With r2SCAN+rVV10, we obtain for InN2Sc (space group P3m1) an energy relative to the P-3m1 order with 50% unlike pairs of 3.095 meV/atom.
With HSE06, we obtain for InSnCu2 (space group P-6m2) (remark: doubtful: it includes the strain energy of another functional's geometry) an energy relative to the P-3m1 order with 50% unlike pairs of -5.794 meV/atom.